Computed values

The (11-20) surface of TlInS2-II (R-3m) (3.8 Å film) was studied in HSE06@PBE, where its IP equals 6.40 eV.
The (10-10) surface of NaSrP (P-62m) (20.0 Å film) was studied in DFT-PBEsol, where its IP equals 2.70 eV.
A two-dimensional crystal of antimony tribromide (#12) (2-layer-thick film) was studied in HSE06@PBE, where its conduction band minimum below the vacuum level equals 3.99 eV.
Within HSE06@PBE, zirconium molybdate (#164) is found to have a theoretical band gap Eg of 4.96 eV.
Within PBE+D3(BJ), the v_Se[0] defect (site 6 of 6) in MoWSe3Te (#156) (36-site supercell) is found to have an average displacement of first-nearest-neighbor atoms away from the defect site of 0.061 Å and a max. displacement of host atoms of 0.138 Å.
Within HSE06@PBE, a cubic cadmium selenide(110) slab (#216) (film thickness 8.6 Å) is found to have an IP of 6.24 eV. Experimentally, CdSe (phase not stated) has an ionisation energy of 6.62 eV (single crystal, (110) face, 1x1 surface).
Sn2GeSeTe2 (#156) was studied in DFT-PBEsol (remark: without LO-TO splitting), where its highest-frequency Γ mode without LO–TO splitting equals 158 cm⁻¹.
Within DFT-PBE, Nb4FeSe8 (niobium iron selenide) (#12) (remark: doubtful: it includes the strain energy of another functional's geometry) is found to have an E_form of -0.75 eV atom⁻¹.
The (100) surface of lautite (CuAsS) (Pnma) (16.8 Å film) was studied in PBE+D3 (remark: doubtful), where its density of states within about 0.2 eV of the Fermi energy equals 0.060 states/eV per atom.
Y2ScNbO7 (Cm) was studied in DFT-PBE, where its volume per atom equals 16.1 Å3/atom.
Within DFT (LDA), Si2GeO6 (#5) (remark: doubtful) is found to have an orientationally averaged effective hole mass (harmonic average) of 3.289 m0.
Within DFT (r2SCAN), an ordered CdS0.5Te0.5(11-20) slab (#156) (film thickness 4.3 Å) is found to have a theoretical direct band gap of 2.712 eV.
MnSnO4 (manganese tin oxide) (#10) was studied in DFT-PBEsol, where its maximum local spin moment equals 2.431 Bohr magnetons.
Within DFT (r2SCAN), a two-dimensional crystal of GaTeCl is found to have a theoretical width of the largest electronic gap close to EF of 2.729 eV and a theoretical ε(lowest unoccupied) − ε(highest occupied) of 2.729 eV.
The (0001) surface plane of W2Mo5 intermetallic (#166) (film thickness 12.7 Å) was studied in DFT-PBEsol, where its surface energy equals 3.45 J m⁻².
Within DFT-PBE, the (11-20) surface plane of KInS2 (potassium indium sulfide) (#166) (film thickness 7.8 Å) (remark: doubtful: it includes the strain energy of another functional's geometry) is found to have a surface energy of 0.14 J m⁻².
Within DFT (r2SCAN), a Ga3In3Sb2As4(010) slab (#8) (film thickness 6.4 Å) is found to have a surface energy of 0.61 J m⁻².
Cd3ZnTe3Se (R3m) was studied in PET-OMAD-S (machine-learned potential), where its aggregate shear-wave velocity VS equals 1.649 km/s and its elastic Debye temperature θD equals 175.4 K.
a sodium lutetium sulfide(11-20) slab (#166) (film thickness 5.7 Å) was studied in SevenNet-0 (machine-learned potential), where its surface energy equals 0.93 J m⁻².
The O_i[0] defect in ordered W0.5Mo0.5Se2 (#187) (24-atom supercell, referenced to the pure elements) was studied in DFT-PBEsol (remark: doubtful: it includes the strain energy of another functional's geometry), where its energy of formation equals 0.81 eV.
a zinc-blende magnesium selenide(110) slab (film thickness 6.3 Å) was studied in MACE-MPA-0+D3(BJ) (machine-learned potential), where its surface energy equals 0.66 J m⁻².
Within DFT (LDA), HfW2MoN4 (hafnium tungsten molybdenum nitride) (#6) is found to have a density of states within about 0.4 eV of the Fermi energy of 0.396 states/eV per atom and an excess enthalpy over a mechanical mixture of Pmn21 W3MoN4 and Pmn21 Hf3MoN4 of -91.53 meV per atom.
Within DFT-PBE, lanarkite (Pb2SO5) is found to have an orientationally averaged effective hole mass (harmonic average) of 1.980 m0.
a CuBiSeO(100) slab (#129) (film thickness 4.0 Å) was studied in DFT-PBE, where its surface energy equals 0.32 J m⁻².